Formula; Symmetry; Theory; Volume [Å³ per atom]
MgCd3Zr4Bi4; Amm2; r2SCAN meta-GGA; 25